tetragonal K$_2$FeGeTe$_4$ [I$\bar{4}$2m], uniaxial strain ∥ [001]: -1%
functional: DFT (PBEsol)
remark: without LO-TO splitting
highest optical phonon frequency at Γ: 244 1/cm

tetragonal Ti$_2$TaSn [P4/mmm]
functional: hybrid DFT (HSE06)
θ$_D$ from the mean sound velocity: 342.6 K

La2PtCuP2 [P-6m2]
functional: SevenNet-l3i5 (machine-learned potential)
bulk modulus B: 97 GPa

Zr2PdN [R3m]
functional: r2SCAN+rVV10
density of states within about 0.2 eV of the Fermi energy: 0.669 states/eV per atom
⟨v$_F$⟩: 2.863 10⁵ m/s

cubic Ba$_2$ZrTaO$_6$ [Fm$\bar{3}$m], lattice parameters set to Ba$_2$TiTaO$_6$ values
functional: TPSS
density of states within about 0.2 eV of the Fermi energy: 0.178 states/eV per atom

strontiofluorite (SrF$_2$)
functional: DFT (r2SCAN)
bulk modulus B: 75 GPa
experimental value: bulk modulus = 69.44 GPa (fluorite, 295 K, isothermal, ultrasonic pulse)

CsAgH3 [I4/mmm]
functional: BEEF-vdW
directional harmonic mean hole mass ⟨1/m$_h$*⟩⁻¹: 0.758 mₑ

tetragonal Ag$_3$Zn [I4/mmm]
functional: DFT (r2SCAN)
ab-plane electron-phonon resistivity at 300 K: 4.177 μΩ·cm
300 K lattice-scattering resistivity along c: 4.325 μΩ·cm
λ$_{ep}$: 0.299
electronic mean free path at T = 300 K: 20.38 nm

rhombohedral InS [R$\bar{3}$m]
functional: r2SCAN+D3(BJ)
lowest zone-center optical phonon frequency (negative if imaginary): 48.33 1/cm
Tr(κ$_L$)/3 at 300 K: 10.98 W/m-K
lattice thermal conductivity perpendicular to the c axis at 300 K: 15.41 W/m-K
c-axis lattice thermal conductivity at 300 K: 2.117 W/m-K
mean phonon thermal conductivity κ$_{ph}$ at 300 K, excluding phonon-isotope scattering: 11.07 W/m-K

orthorhombic KBeN [Cmce]
functional: PET-OMat-S (machine-learned potential)
remark: doubtful: it relaxed to a cell whose proportions differ from the given one's by over 8%; without LO-TO splitting
highest optical phonon frequency at Γ: 887 1/cm

monoclinic AuBO$_2$ [C2/c]
functional: r2SCAN+D3(BJ)
average volume per atom: 13.0 Å^3/atom

Ba2Au [P-3m1]
functional: hybrid DFT (HSE06)
remark: without LO-TO splitting
highest optical phonon frequency at Γ: 82 1/cm

scheelite-type HfSiO$_4$, (110) in-plane biaxial strain of +2.4%, no out-of-plane cell relaxation
functional: DFT (r2SCAN)
static dielectric constant: 15.7
experimental value: unstrained HfSiO4 (amorphous): static permittivity = 15

tetragonal Al$_2$BP$_2$As [I$\bar{4}$m2], uniaxial strain ∥ [100]: +1%
functional: r2SCAN+D3(BJ)
theoretical energy gap: 0.95 eV

Au9CdIn2 [P-3m1]
functional: HISS
density of states within about 0.4 eV of the Fermi energy: 0.239 states/eV per atom

trigonal Cs$_2$PbMnBr$_6$ [P$\bar{3}$m1]
functional: DFT (LDA)
net magnetic moment μ: 0.50 Bohr magnetons per atom

2H-SiC
functional: DSH
theoretical energy gap: 3.43 eV
experimental value: band gap = 3.3 eV (2H, indirect)

MnAl2 [P4/mmm]
functional: HSE03
theoretical energy gap: 0.00 eV

tetragonal Ti$_2$Ag [I4/mmm], uniaxial strain ∥ [100]: +2%
functional: hybrid DFT (HSE06)
lowest zone-center optical phonon frequency (negative if imaginary): 132.8 1/cm

CsNaPdH2 [I4mm], -1.5% biaxial strain in the (001) plane
functional: DFT (r2SCAN)
strain along the (001) plane normal: 0.602 %

tetragonal TaNbAl [I4mm]
functional: r2SCAN+SOC
theoretical energy gap: 0.00 eV

rhombohedral Zr$_3$CN [R$\bar{3}$]
functional: PBEsol+SOC
density of states within about 0.2 eV of the Fermi energy: 0.742 states/eV per atom

ZrIrZnIn [F-43m], +2% uniaxial strain along [110]
functional: DFT (PBEsol)
lowest zone-center optical phonon frequency (negative if imaginary): 97.94 1/cm

ZnAl4Si [I41/amd]
functional: SevenNet-0 (machine-learned potential)
Voigt–Reuss–Hill shear modulus: 10.79 GPa
polycrystalline Young's modulus (Hill): 30.90 GPa
C11: 85.01 GPa
C12: 72.81 GPa
C13: 68.88 GPa
C33: 91.49 GPa